TlIO4 (No. 88), holes / r²SCAN+SOC / S (300 K, doping 1e+18 cm⁻³): 744 uV/K / S (300 K, doping 1e+19 cm⁻³): 546 uV/K / S (300 K, doping 1e+20 cm⁻³): 348 uV/K / S (300 K, doping 1e+21 cm⁻³): 150 uV/K
ThReB4 (No. 65), holes / r²SCAN+SOC (remark: The undoped crystal's own electrons and holes change the coefficient by 10 μV/K or more up to 10²¹ per cm³ at 300 K, up to 10²¹ at 600 K and up to 10²¹ at 900 K, and the second set's often at heavier doping and lower temperature too. Those values, of which some even have their sign reversed, hang on the overlap, and on giving electrons and holes the same relaxation time. r2SCAN can close a real gap. HSE06 gives these bands no gap) / S (300 K, doping 1e+18 cm⁻³): -7 uV/K / S (300 K, doping 1e+19 cm⁻³): -7 uV/K / S (300 K, doping 1e+20 cm⁻³): -7 uV/K / S (300 K, doping 1e+21 cm⁻³): -8 uV/K